Crystal  Symmetry  Functional  ΔH_f [eV/atom]  measured
Gd3Ga5O12  Ia-3d, cubic  LDA  -2.86  -
Be4B  P4/nmm, tetragonal  AM05  0.01  formation enthalpy -18.8 kcal/mol (298 K)